| Compound | System | Theory | Remark | Shortest distance from the molecule's Al to the surface's Mo [Å] | Shortest distance from the molecule's C to the surface's Mo [Å] | Maximum fractional increase in the molecule's Al-C bond length upon adsorption [%] |
|---|---|---|---|---|---|---|
| bare Mo(110) | trimethylaluminium adsorbed, 1.12 nm² cell | r2SCAN+rVV10 | a lower, reacted state exists | 2.72 | 2.56 | 3 |